First-principles data

1. Au1 La3 S6 (110) surface in P$\bar{1}$, 7.1-Å-thick slab: HISS+SOC computed band gap 2.17 eV